Computed values

Task: estimate the r²SCAN on HSE06 geometries result for the (Si_As–Ga_As) defect complex in gallium arsenide (charge +1, spin 1, about Cs symmetry, nucleus: As with 4 Ga at 2.45 to 2.48 Å, 3.88 Å from the atom with the most spin, mean of 2 alike) (remark: the ground state is unsure).
Answer: quadrupole coupling eQVzz/h of ⁷⁵As 25.7 MHz and net spin on the atom (in its Voronoi cell) 0.039 electrons